Calculated properties

- amorphous As₂Se₃ network, one Ar atom, bottleneck of one cell, d(center–nearest atom) = 2.2 Å in the unperturbed host, guest–host d_min = 2.95 Å for Ar···As: r2SCAN+rVV10 (remark: not checked against measurements; a learned potential made the glass; the top is approximate, as no saddle converged) zero-point correction to the barrier to permeation 0.02 eV